DFT results

compound	space group	system	theory	remark	surface formation energy [J/m2]
wurtzite-derived magnesium germanium nitride	-	(100) facet, 5.6 Å film	DFT (PBE)	-	1.47
SnSi2N4	P2_1/m	(010) facet, 7.6 Å film	DFT (PBEsol)	-	2.06
hexagonal Laves phase HfCr2	-	(10-10) facet, 4.3 Å film	r²SCAN+rVV10	doubtful: it includes the strain energy of another functional's geometry	3.06
ordered HgSe0.5Te0.5	P3m1	(11-20) facet, 8.9 Å film	PBE+D3(BJ)	doubtful: it includes the strain energy of another functional's geometry	0.23
HInO2	Pmn21	(100) surface, 6.5 Å film	DFT (LDA)	-	1.36
TiNbC2	R-3m	(10-10) surface, 3.6 Å film	DFT (r2SCAN)	doubtful: it includes the strain energy of another functional's geometry	2.94
TaNbCS	Imm2	(010) facet, 4.7 Å film	MACE-MPA-0 (machine-learned potential)	-	1.70
Li2HfN2	P-3m1	(10-11) facet, 10.0 Å film	DFT (r2SCAN)	doubtful: it includes the strain energy of another functional's geometry	2.45
NbP	I41md	(100) surface, 10.0 Å film	DFT (PBEsol)	-	2.97
Mg4CdO5	Immm	(010) surface, 6.5 Å film	PBE+D3	doubtful: it includes the strain energy of another functional's geometry	1.17
Ru2Sb2TeS	P21	(001) surface, 6.0 Å film	PET-OMat-S (machine-learned potential)	-	1.34
CoCuSi2	Pmn2_1	(010) facet, 15.5 Å film	DFT (PBE)	doubtful: it includes the strain energy of another functional's geometry	1.76